{"compound": "TiSi2", "space_group": "Fddd", "system": "randomly placed P atoms on Si sites, 11.9 per 100 lattice sites, or 18% of the Si sites", "method": "LDA on PBEsol geometries", "density of states at the Fermi level [states/(eV atom)]": 0.24}
{"compound": "gas-phase ion-pair formation e⁻ + SnF4(NHMe2) → SnF3(NHMe2)⁺ + F⁻ + e⁻", "method": "r²SCAN-D4//ωB97X-D3(BJ)", "remark": "not checked against measurements", "thermochemical threshold Eth(0 K) [eV]": 8.92}
{"compound": "amorphous HfO2 with 6.7 OH per nm²", "system": "reaction O-[C4H12NSi]* + HfCp2Me2 → O-Hf(C5H5)2Me* + [C4H12NSi]Me (HfCp2Me2 = bis(cyclopentadienyl)dimethylhafnium) at a full inhibitor layer of bis(dimethylamino)dimethylsilane (bound by SiMe2(NMe2)2 + H* → SiC4H12N* + C2H7N; 1.7 per nm²), less one molecule per cell,, 1.19 nm² cell", "method": "optB88-vdW//r²SCAN+rVV10", "remark": "not checked against measurements; an unconfirmed saddle; one patch of a glass that a learned potential made; other bonds change too", "ETS relative to the separated reactants [eV]": 1.42, "activation barrier relative to the adsorbed state [eV]": 2.78}
{"compound": "monoclinic P21/c HfO2 with 6.25% La substitution on the cation sublattice and, on the O sublattice, 1.56% charge-compensating plus 3.12% uncompensated vacancies", "system": "stress-free, one quasi-random Hf30La2O61 cell", "method": "DFT (PBEsol)", "remark": "not checked against measurements; the gap is narrow, which makes responses unsure", "orientationally averaged static dielectric constant, clamped cell": 20.7, "orientationally averaged ε∞": 6.05, "lowest principal static dielectric constant at constant strain": 16.3, "middle eigenvalue of the static dielectric tensor at fixed strain": 20.7, "highest principal static relative permittivity at constant strain": 25.0}